Simulation summary

## Na2PdH4 (space group I4/mmm)
r2SCAN results
average electron effective mass: 0.45 m_0

## hexagonal Ba(NO2)2·H2O (space group #170)
r2SCAN results
average electron effective mass: 5.10 m_0

## monoclinic Co(HSeO3)2·2H2O (space group #14)
r2SCAN+U+rVV10 results
average electron effective mass: 2.40 m_0

## half-Heusler IrHfSb
r2SCAN results
average electron effective mass: 0.26 m_0

## trigonal Rh2Ca3H12 (space group #164)
r2SCAN results
average electron effective mass: 0.81 m_0

## C6H12ClNO3 (space group P21)
r2SCAN+rVV10 results
average electron effective mass: 4.00 m_0

## AuPS4 (space group P-1)
r2SCAN+rVV10 results
average electron effective mass: 0.87 m_0

## trigonal PtMnI6 (space group #162)
r2SCAN+U+rVV10 results
average electron effective mass: 2.00 m_0

## orthorhombic GaLi3F6 (space group #33)
r2SCAN results
average electron effective mass: 0.76 m_0

## orthorhombic CaGeN2 (space group #33)
r2SCAN results
average electron effective mass: 0.33 m_0

## triclinic W2NbMnLi4O12 (space group #1)
r2SCAN+U results
average electron effective mass: 0.76 m_0

## hexagonal V3Ca5O13 (space group #176)
r2SCAN results
average electron effective mass: 12.00 m_0